Calculations on an F atom (bonded to Hf of the surface; accepting an H bond from O) of reacted XeF2 (split into Xe (with no bond to the surface) and 2 × F (on Hf)) on (-111) face of monoclinic-phase HfO₂ hydroxylated to 2.3 terminal and 2.3 bridging OH nm⁻² with 2.3 coadsorbed H₂O nm⁻² (coverage 0.76 per nm²) with PBEsol ΔSCF on r2SCAN+rVV10 geometries (remark: its lab check passed, but had no case like this; other products may be lower) yield a F 1s core ionization energy (relative to the vacuum level of the surface with no adsorbate, calibrated using one experimental peak) of 688.51 eV.